formula  space group  case  functional  remark  result
Y2AgAuTe  P-6m2  -  PBEsol  -  lattice constant a 4.535 Å; c 7.181 Å; volumetric mass density 7.922 g cm⁻³; average distance from each atom to its closest neighbor 2.942 Å; minimum distance from Te to its nearest neighbors 3.232 Å; longest Te–X distance (X = first-shell neighbor) 3.590 Å
Bi2O2Se  I4/mmm  -  HSE06  without LO-TO splitting  highest-frequency Γ mode without LO–TO splitting 438 cm-1
HfZrTiN3  P-3m1  -  HSEsol  -  V/N 11 Å3/atom
RbY2TlSe4  P-6m2  -  PET-MAD-S 1.6 (machine-learned potential)  -  GH 23.83 GPa; isotropic Young's modulus in the Voigt–Reuss–Hill (VRH) scheme 59.25 GPa; elastic modulus C11 73.76 GPa; elastic modulus C12 22.04 GPa; elastic modulus C13 21.66 GPa; elastic modulus C33 67.77 GPa
Zr8LiPdAg2  I4/mmm  +4.5% shear strain between [100] and [001]  HSE06  -  calculated Eg 0.0 eV
SrMg2O3  Immm  -  WC  -  V/N 12 Å3/atom
NaDyS2  R-3m  -1% biaxial strain in the (11-20) plane  r²SCAN+SOC  -  maximum spin magnetic moment on a single atom 4.747 μ_B; maximum absolute site-resolved orbital moment m_orb 0.709 μ_B
GaAl2N2P  P21  -  SCAN  doubtful: it includes the strain energy of another functional's geometry  formation energy -0.9 eV per atom